Task: estimate the r2SCAN+SOC result for Cu4CrTe4 in I-42m.
Answer: orbital moments (spins along c, Cr) -0.002 μB, orbital moments (spins along c, Te) 0.012 μB, orbital moments (spins along a, Cr) -0.004 μB and orbital moments (spins along a, Te) 0.013 μB

Task: estimate the r2SCAN meta-GGA result for Hg2Os2O7 pyrochlore.
Answer: quadrupole coupling size (Os) 105 MHz and highest NQR line (Os) 54.6 MHz

Task: estimate the r2SCAN meta-GGA result for Sc4Pd2PtAg in R-3m.
Answer: field gradient Vzz (Pt) 3.64 ×10²¹ V/m² and field gradient's asymmetry (Pt) 0.00

Task: estimate the r2SCAN+rVV10 result for KHg2SeBr8 in P-1, no. 2.
Answer: field gradient Vzz (Hg) -50.7 ×10²¹ V/m² and field gradient's asymmetry (Hg) 0.07

Q: What does r2SCAN+U+rVV10 give for Li2TlMnBr6 in R-3?
A: The Neel temperature is 0.48 K.

Task: estimate the HSE06 hybrid DFT result for N at the O position complexed with Ca at the Zr position in m-zirconium(IV) oxide (remark: shallow levels aren't counted).
Answer: lowest stable charge -3 e

Q: What does r2SCAN shifted to the HSE06 gap give for Ag3VCl2F6 in C2/m, no. 12?
A: The refractive index at 589 nm is 1.19.

Task: estimate the DD-RSH-CAM result for W in an interstitial position in zincblende GeSi.
Answer: zero phonon line (electron capture at charge +1) 0.65 eV, relaxation energy (electron capture at charge +1) 0.09 eV, mean phonon energy (electron capture at charge +1) 31 meV, emission peak if radiative (electron capture at charge +1) 0.56 eV and emission width at 300 K (electron capture at charge +1) 0.17 eV

Q: What does r2SCAN meta-GGA give for MnZn15 in P-6m2, no. 187?
A: The Young's modulus is 111 GPa and the universal anisotropy index is 0.07.

Q: What does HSE06 hybrid DFT give for Rb3Ce3TiS8 in R-3m, no. 166?
A: The calculated band gap is 2.06 eV.

Q: What does r2SCAN+rVV10 give for PdSeS in P3m1, no. 156?
A: The lowest plasmon is 4.06 eV and the width of clear window above plasmon is 0.00 eV.

Task: estimate the r2SCAN+U+rVV10 result for LiPbCu2Cl6 in C2, no. 5.
Answer: energy above hull 89 meV/atom, density 3.92 g/cm³ and formation energy with spin-orbit coupling -1.085 eV/atom

Q: What does r2SCAN+rVV10 with HSE06 band edges give for the Y3GaO6 (110)/Bi2O2Te (112) interface?
A: The conduction offset (film less substrate) is 2.76 eV.

Task: estimate the r2SCAN+rVV10 result for ThBrCl in P3m1, no. 156.
Answer: nearest neighbours (Th–Cl) 2.91 Å and nearest neighbours (Th–Br) 3.02 Å

Q: What does r2SCAN+SOC give for FeInF6 in P-31c, no. 163?
A: The orbital moments (spins along c, Fe) is 0.010 μB and the orbital moments (spins along [1 −1 0], Fe) is 0.011 μB.

Q: What does r2SCAN meta-GGA give for Ca2CoAgN in P4/mmm?
A: The Neel temperature is 318 K and the mean field temperature is 706 K.